Simulation summary

TM predicts that Sc4PSe3 (Pm-3m, #221) ((111) in-plane biaxial strain of +2%) has an energy difference ΔE with respect to the unstrained lattice of 6.141 meV per atom and a half-trace of the in-plane stress tensor (compression negative) of 2.660 GPa. BEEF-vdW predicts that Ge5S2Se3 (I4/mmm) has a volume of 22.7 A^3/atom.